Calculated properties

Within a mean-field microkinetic model on rev-vdW-DF2 (worse than guessing on published processes), plasma-free ALD of Ir metal on Ir(111) with IrCl₃ and cyclohexa-1,3-diene (doses: 10 Pa for 2 s then 100 Pa for 10 s, with 5 s purges, chd: 1,3-cyclohexadiene) (remark: this model missed its lab check; whether it grows is reversed if a metal atom can join or leave the film with one halogen; no growth of Ir; that may be false, as this functional puts deposition too far uphill; growth may be false, as a reactant would probably just condense) is found to have a net Ir deposition per ALD cycle at 100 °C of 0.00 atoms/nm² and a net Ir deposition per ALD cycle at 200 °C of 0.031 atoms/nm².